Computed values

Calculations on a free-standing (110) film of 2 cation layers cut from rutile (P42/mnm) TiO2 (bare) with LDA on r²SCAN+rVV10 geometries (remark: not checked against measurements; these methods wrongly put other TiO2 phases below rutile) yield an energy relative to bulk rutile (P42/mnm) of 392.2 meV per cation.